O at a vacancy of Ru near Ru on Al's site in Ru2Al3 (I4/mmm) (replacing one 2a Al atom) was studied in PBEsol (remark: not checked against measurements), where its E_f − E_f(O_i–V_Al), with V_Al on the 2a site equals -1.44 eV.